Task: estimate the r2SCAN+rVV10 result for Tl2YNpCl8 in #10.
Answer: electron effective mass for density of states calculations 7.9 m_0, conduction band effective density of states Nc at room temperature 5.6e+20 cm⁻³, energy of the next same-spin conduction band above the lowest conduction band 0.05 eV, separation between the spin-up and spin-down conduction band minima 0.46 eV, mh* 42 m_0 and m*_DOS,h 10 m_0